Within r²SCAN with a full core hole, an O atom (neighbours Ga at 1.85 Å (which has 4 O), Zn at 1.96 Å (4 O), Zn at 2.03 Å (4 O), In at 2.35 Å (6 O)) in amorphous InGaZnO4 (defect-free, quenched sample 3, 1 eV broadening, energy scale calibrated to ZnO's measured peak) (remark: such values missed their lab check; a learned potential made the glass) is found to have an O K-edge XANES onset energy at σ = 0.25 Mb of 532.38 eV, a centroid energy of the O K-edge absorption spectrum between 528 and 548 eV of 538.39 eV, a X-ray absorption peak energy Ep (O K edge, 1st of 3 peaks) of 534.5 eV, an E_peak (O K-edge XAS, 2nd of 3 peaks) of 537.1 eV and an oxygen K-edge NEXAFS peak position (3rd peak out of 3) of 546.4 eV.